Calculated properties

Task: estimate the DFT-r2SCAN result for MoAl4 in Cm.
Answer: formation energy -0.26 eV/atom

Q: What does DFT-r2SCAN give for Hf2Li4O12Si3 in R-3c, No. 167?
A: The formation energy is -3.00 eV/atom.

Q: What does DFT-r2SCAN give for Pd2SrY in P4/mmm, No. 123?
A: The formation energy is -0.75 eV/atom.

Task: estimate the r2SCANh result for MoN16Ti7Zn8 in P1, No. 1.
Answer: formation energy -0.97 eV/atom

Q: What does DFT-r2SCAN give for O8SnZr3 in P2, No. 3?
A: The formation energy is -3.23 eV/atom.

Task: estimate the DFT-PBEsol result for BiGdSr in I4/mmm, No. 139.
Answer: formation energy -0.77 eV/atom

Task: estimate the DFT-r2SCAN result for ordered Ta0.25Nb0.75C in Cmmm, No. 65.
Answer: formation energy -0.65 eV/atom

Task: estimate the r2SCAN+rVV10 result for GeScSe3 in R-3, No. 148.
Answer: formation energy -1.11 eV/atom

Task: estimate the DFT-r2SCAN result for Sn4Y5 in Pnma, No. 62.
Answer: formation energy -0.89 eV/atom

Task: estimate the DFT-r2SCAN result for In4O8Sn in C2/m, No. 12.
Answer: formation energy -1.76 eV/atom

Task: estimate the DFT-r2SCAN result for C3Ta2Zr in C2/m, No. 12.
Answer: formation energy -0.83 eV/atom

Q: What does DFT-HSE06 give for BaCa2Ga6O12 in P-6, No. 174?
A: The formation energy is -2.21 eV/atom.

Task: estimate the r2SCAN+rVV10 result for In32OP31 in P-43m, No. 215.
Answer: formation energy -0.36 eV/atom

Q: What does DFT-r2SCAN give for CoGe in Pm-3m?
A: The formation energy is 0.11 eV/atom.

Task: estimate the r2SCAN+rVV10 result for NSc3Zn3 in Fd-3m, No. 227.
Answer: formation energy -0.94 eV/atom

Task: estimate the DFT-r2SCAN result for C5Zr6 in C2/m, No. 12.
Answer: formation energy -0.97 eV/atom